When MoN2W (#25) is calculated with DFT-PBE, the D(E) averaged from about 0.2 eV below to about 0.2 eV above EF is 0.536 states/eV per atom, the modulus of rigidity (Hill average) is 135.9 GPa and the E_VRH is 361.5 GPa.

We ran PET-MAD-S 1.6 (machine-learned potential) on HgSnBi2 (R3m) and found that its lowest zone-center optical phonon frequency (negative if imaginary) is 21.11 cm^-1.

We ran DFT-PBEsol on O6PbSnTi2 (#99) ((110) biaxial strain, ε = +0.75%) and found that its volume is 13.1 Å³/atom.

When Na2MgSe2 (Ibam) is calculated with DFT-PBEsol, the ρ_calc is 3.019 g/cc, the average distance from each atom to its closest neighbor is 2.686 Å, the lattice parameter along the a axis is 7.022 Å, the lattice constant b is 11.33 Å, the c is 6.310 Å and the Mg-site bond length averaged over the 4 nearest neighbours is 2.568 Å.

We ran DFT-PBE on Co2Ge (Pnma) and found that its D(E) averaged from about 0.4 eV below to about 0.4 eV above EF is 1.020 states/eV per atom, its spin polarization around the Fermi energy is -19.21 % and its maximum local spin moment is 0.594 μB.

We ran SevenNet-l3i5+D3(BJ) (machine-learned potential) on Ga4SSe3 (#156) (ε_biax = -3.6% in the (0001) plane, all other strains zero) and found that its E_strain is 26.80 meV atom⁻¹ and its average in-plane normal stress (+ tensile, − compressive) is -5.439 GPa.

When TlI-type SSn is calculated with rev-vdW-DF2, the formation enthalpy is -0.59 eV/atom. Experiment gives SSn (Pnma) a formation enthalpy of -100 kJ/mol (298 K).

When γ-Ge3N4 (Fd-3m) (-0.75% biaxial strain in the (001) plane) is calculated with DFT (r2SCAN), the calculated bandgap is 2.66 eV.

We ran HSE06@PBE on Ge2HfN4 (Pm) (+3% biaxial strain in the (010) plane) and found that its calculated bandgap is 2.44 eV.

When BiRuZr (#189) (2 GPa) is calculated with DFT-PBEsol, the D(E) averaged from about 0.2 eV below to about 0.2 eV above EF is 0.667 states/eV per atom.

When C4SSeTe2Tl8 (#160) ((11-20) biaxial strain, ε = -1%) is calculated with hybrid DFT (HSE06), the calculated bandgap is 0.25 eV.

We ran DFT (LDA) on Ge2SbScTe5 (#156) and found that its calculated bandgap is 0.38 eV.